PbMn2F6 in P-31m, no spin | PBEsol | energy difference ΔE with respect to the ferromagnetically initialised state: 2440 meV per Mn atom
Ba₃Mn₂S₆ in I4/mmm, tetragonal, without spin polarization | PBEsol (remark: doubtful) | energy difference ΔE with respect to the ferromagnetically initialised state: 1036 meV per Mn atom